Simulation summary

With transition-state theory on rev-vdW-DF2//r2SCAN+rVV10, we obtain for the reaction [C4H10N]* + MoCl5 → Cl* + [C4H10N]MoCl4* at a full inhibitor layer of butylamine (bound by BuNH2 → C4H10N* + ½ H2; 6.1 per nm²), less one molecule per cell, on clean W(110) surface (surface cell area 1.48 nm², p = 10 Pa) (remark: not checked against measurements; from a constrained structure, not a true saddle; the rate leaves out the wait in a deeper state, so may be far too fast; the top may be a constrained point on the way into the layer; with estimated vibrations) a base-10 logarithm of the reverse rate coefficient in s⁻¹ at 400 °C of -3.0 and a log10 of the reaction probability per impingement at T = 400 °C of -1.9.
With transition-state theory on rev-vdW-DF2//r2SCAN+rVV10, we obtain for the reaction [C2H3O2]* + WCl5 → Cl* + [C2H3O2]WCl4* at a full inhibitor layer of acetic acid (bound by AcOH → C2H3O2* + ½ H2; 5.6 per nm²) on pristine (100) surface of TiN (surface cell area 1.78 nm², p = 10 Pa) (remark: not checked against measurements; an unconfirmed saddle; each molecule is taken to wait as the bound ion; in the adsorbed product the ligand only bridges to the surface; with estimated vibrations) a base-10 logarithm of the reverse rate coefficient in s⁻¹ at 400 °C of 10.4.
With transition-state theory on rev-vdW-DF2//r2SCAN+rVV10, we obtain for the reaction O-H* + MoO2Cl2 → O-MoO2Cl* + HCl at a full inhibitor layer of CF3COOH (bound by CF3COOH + OH* → C2O2F3* + H2O; 3.6 per nm²) on non-crystalline Al2O3 with 7.2 surface OH groups per square nanometer (surface cell area 1.11 nm², p = 10 Pa) (remark: not checked against measurements; an unconfirmed saddle; one patch of a glass that a learned potential made; other bonds change too; the slab has a lower form; with estimated vibrations) a base-10 logarithm of the reverse rate coefficient in s⁻¹ at 400 °C of 6.7.
Calculations on the reaction Ru(chd)(CO)3 → Ru(chd)(CO)2* + CO* (Ru(chd)(CO)3 = tricarbonyl(1,3-cyclohexadiene)ruthenium) at a full inhibitor layer of ethanol (bound by EtOH → C2H5O* + ½ H2; 5.7 per nm²) on clean Ru(0001) surface (surface cell area 1.57 nm², p = 10 Pa) with transition-state theory on optB88-vdW//r2SCAN+rVV10 (remark: not checked against measurements; a spectator ligand has slipped on or left its metal; from a constrained structure, not a true saddle; the inhibitors move aside, over an unknown barrier; the top may be a constrained point on the way into the layer; with estimated vibrations) yield a base-10 logarithm of the reverse rate coefficient in s⁻¹ at 250 °C of -4.2.
With transition-state theory on r2SCAN+rVV10, we obtain for the reaction MoCl5 → MoCl4* + Cl* at a full inhibitor layer of 1-hexyne (bound by BuCCH → C6H9* + ½ H2; 5.9 per nm²), less one molecule per cell, on clean Mo(110) surface (surface cell area 1.54 nm², p = 10 Pa) (remark: not checked against measurements; from a constrained structure, not a true saddle; other bonds change too; the inhibitors move aside, over an unknown barrier; the rate leaves out the wait in a deeper state, so may be far too fast; the top may be a constrained point on the way into the layer; with estimated vibrations) a base-10 logarithm of the reverse rate coefficient in s⁻¹ at 400 °C of 2.9.
Calculations on the reaction Hf(OiPr)4 → Hf(OiPr)3* + OiPr* (Hf(OiPr)4 = tetraisopropoxohafnium) at a full inhibitor layer of acetylacetone (enol) (bound by Hacac → C5H7O2* + ½ H2; 2.7 per nm²), less one molecule per cell, on clean Cu(111) surface (surface cell area 1.48 nm², p = 10 Pa) with transition-state theory on r2SCAN+rVV10 (remark: not checked against measurements; a product has no bond to the surface, and might desorb; from a constrained structure, not a true saddle; the inhibitors move aside, over an unknown barrier; with estimated vibrations) yield a base-10 logarithm of the reverse rate coefficient in s⁻¹ at 250 °C of -1.1.
With transition-state theory on r2SCAN+rVV10, we obtain for the reaction Mo(NMe2)3* + H2 → MoH(NMe2)2* + HNMe2 on amorphous Si3N4 with 4.3 NH2 and 4.3 NH per nm², carrying the product of N-H* + Mo(NMe2)4 → N-Mo(NMe2)3* + HNMe2 (surface cell area 1.16 nm², p = 10 Pa) (remark: not checked against measurements; a structure isn't fully relaxed; its edge-sharing tetrahedra may be unusually reactive; one patch of a glass that a learned potential made; the reference surface relaxed to a lower form; the slab has a lower form) a base-10 logarithm of the reverse rate coefficient in s⁻¹ at 250 °C of 9.7.
With transition-state theory on ωB97M-V//r2SCAN+rVV10, we obtain for the reaction [C2H2N3]* + Ru(EtCp)2 → EtCp* + [C2H2N3]Ru(EtCp) (Ru(EtCp)2 = bis(ethylcyclopentadienyl)ruthenium) at a full inhibitor layer of 1,2,4-triazole (bound by triazole + OH* → C2H2N3* + H2O; 3.4 per nm²) on non-crystalline SiO2 with 4.1 surface OH groups per square nanometer (surface cell area 1.45 nm², p = 10 Pa) (remark: not checked against measurements; a higher saddle may lie on the way; from a constrained structure, not a true saddle; one patch of a glass that a learned potential made; the by-product is still bonded; the slab has a lower form; with estimated vibrations) a base-10 logarithm of the reverse rate coefficient in s⁻¹ at 250 °C of 0.8.
With transition-state theory on rev-vdW-DF2//r2SCAN+rVV10, we obtain for the reaction O-H* + Hf(OtBu)4 → O-Hf(OtBu)3* + tBuOH (Hf(OtBu)4 = tetrakis(tert-butoxo)hafnium) at a full inhibitor layer of aniline (bound by aniline + OH* → C6H6N* + H2O; 4.2 per nm²), less one molecule per cell, on non-crystalline HfO2 with 6.7 surface OH groups per square nanometer (surface cell area 1.19 nm², p = 10 Pa) (remark: not checked against measurements; a surface atom is drawn up, over an unknown barrier; an unconfirmed saddle; one patch of a glass that a learned potential made; with estimated vibrations) a base-10 logarithm of the reverse rate coefficient in s⁻¹ at 250 °C of 13.0 and a log10 of the reaction probability per impingement at T = 250 °C of -16.3.
Calculations on the reaction Zr(NMe2)4 → Zr(NMe2)3* + NMe2* (Zr(NMe2)4 = tetrakis(dimethylamido)zirconium) at a full inhibitor layer of (dimethylamino)trimethylsilane (bound by SiMe3(NMe2) + H* → SiC3H9* + C2H7N; 3.0 per nm²) on hydroxylated monoclinic ZrO2(-111), with 4.5 bridging OH per nm² (1.33 nm² cell, gas at 10 Pa) with transition-state theory on HSE06-D3(BJ)//r2SCAN+rVV10 (remark: not checked against measurements; a higher saddle may lie on the way; from a constrained structure, not a true saddle; other bonds change too; with estimated vibrations) yield a base-10 logarithm of the reverse rate coefficient in s⁻¹ at 250 °C of -4.2.